First-principles data

rMS-RPBEl run on tetragonal MnNi6Ga (P4/mmm, No. 123) (remark: doubtful: it includes the strain energy of another functional's geometry) finished: formation energy per atom = -0.25 eV atom⁻¹